| Compound | Symmetry | System | Functional | Remark | Result |
|---|---|---|---|---|---|
| Cs2HfCl6 | Fm-3m | (111) surface, 5.9 Å film | GGA-PBE | - | ionization potential 6.84 eV |
| Ga5P2As3 | R3m | (11-20) surface, 7.9 Å film | HSEsol | - | ionization potential 5.55 eV |
| orthorhombic Al3PSb2 | Imm2 | (100) surface plane, 6.3 Å film | GGA-PBEsol | - | ionization potential 5.19 eV |
| cuprite (dicopper oxide) | - | (111) surface plane, 4.9 Å film | GGA-PBEsol | - | mean distance to the closest neighbouring atom 1.835 Å; extent of the slab's atomic coordinates along the surface normal 3.943 Å; minimum distance between any two atoms 1.816 Å |
| HfZrTi2O8 | Pmm2 | - | r²SCAN | - | computed width of the largest electronic gap close to EF 2.448 eV; computed energy separation between the highest filled and lowest empty states 2.448 eV |
| CuZnS2 | Pmc21 | - | GGA-PBE | - | mean density of states in a window of roughly ±0.2 eV centred on EF 0.670 states/eV per atom |
| monoclinic HfZr2N3 | Cm | neutral N monovacancy (VN) (site 1 of 6), 36-atom cell, from the pure elements | GGA-PBEsol | - | formation energy E_f 3.58 eV |
| trigonal Sn5S3Se7 | P3m1 | - | rev-vdW-DF2 | doubtful | unit-cell parameter c 30.13 Å |